Ag2Yb (Fd-3m) was studied in r2SCAN (remark: doubtful: two programs disagree under PBEsol), where its formation energy equals -0.4 eV per atom.